First-principles data

## clean Ge(001)-(2×1) surface, reaction GeH4(g) → GeH3* + H* (dissociative adsorption; GeH3 goes to the Sn atom and H to the Ge atom) at the two atoms of one dimer (bare Ge and bare Sn), surface cell area 2.56 nm²
r2SCAN+rVV10 results
remark: the saddle covers only part of the step
transition-state interatomic distance of the Ge–Sn bond made in the reaction: 3.53 angstrom
transition-state interatomic distance of the H–Ge bond made in the reaction: 1.62 angstrom
R(Ge-H) in the transition-state geometry, bond broken: 2.03 angstrom
lower limit of the transition-state imaginary frequency: 353 cm^-1